{"formula": "Ag", "sg": "#225", "case": "free-standing 0.48 nm diameter [110] nanowire, 3 atoms/cell", "xc": "RPBE on rescaled r²SCAN geometries", "remark": "this method missed its lab check on elements' work functions", "work function [eV]": 4.28}